Calculated properties

At the r2SCAN level, the Ca/SiO2 interface (remark: a learned potential made the glass) shows a metal gate effective work function of 3.02 eV and a work function of the separated electrode of 2.77 eV. According to r2SCAN, the Ta/Al2O3 interface (remark: a learned potential made the glass; this method failed a lab check: effective work function on HfO₂) has a metal gate effective work function of 3.81 eV. At the r2SCAN level, the Zr/SiO2 interface (remark: a learned potential made the glass) shows a metal gate effective work function of 3.69 eV, a work function of the separated electrode of 3.43 eV and an unrelaxed W_sep of 2.97 J/m^2. At the r2SCAN level, the Sr3Pt/ZrO2 interface (remark: a learned potential made the glass; this method failed a lab check: effective work function on HfO₂) shows a metal gate effective work function of 3.56 eV. According to r2SCAN, the BaMg/HfSiO4 interface (remark: a learned potential made the glass; this method failed a lab check: effective work function on HfO₂) has a metal gate effective work function of 3.62 eV. At the r2SCAN level, IrSb on amorphous HfO2 (remark: a learned potential made the glass; this method failed a lab check: effective work function on HfO₂) shows a metal gate effective work function of 4.78 eV. At the r2SCAN level, the Pt3Cu/ZrO2 interface (remark: a learned potential made the glass; this method failed a lab check: effective work function on HfO₂) shows a metal gate effective work function of 4.94 eV. At the r2SCAN level, Au3Mn on amorphous HfO2 (remark: a learned potential made the glass; this method failed a lab check: effective work function on HfO₂) shows a metal gate effective work function of 4.63 eV. According to r2SCAN, the Be/SiO2 interface (remark: a learned potential made the glass) has a metal gate effective work function of 3.78 eV, a work function of the separated electrode of 4.36 eV and an unrelaxed W_sep of 1.83 J/m^2. According to r2SCAN, the BaY/HfO2 interface (remark: a learned potential made the glass; this method failed a lab check: effective work function on HfO₂) has a metal gate effective work function of 3.28 eV. At the r2SCAN level, Re3Hf on amorphous Al2O3 (remark: a learned potential made the glass; this method failed a lab check: effective work function on HfO₂) shows a metal gate effective work function of 3.95 eV. According to r2SCAN, FeMg on amorphous SiO2 (remark: a learned potential made the glass) has a metal gate effective work function of 3.39 eV, a work function of the separated electrode of 3.42 eV and an unrelaxed W_sep of 1.34 J/m^2.